{"formula": "Si(111), with one H on each top Si atom, then modified (H replaced by Cl: 7.8 per nm²)", "case": "recoil ejection of Cl from the surface, kick along the outward normal to the Cl atom, which has 1 Cl-Si bond to the surface and is outermost, 1.15 nm² cell at 0 K, one trajectory after a recoil of 4.972 eV", "xc": "r2SCAN molecular dynamics", "ΔE_pot at 10.26 fs [eV]": 1.01, "ΔE_pot at 23.04 fs [eV]": 2.24, "ΔE_pot at 39.4 fs [eV]": 3.26, "ΔE_pot at 57.49 fs [eV]": 3.95, "ΔE_pot at 85.31 fs [eV]": 4.28}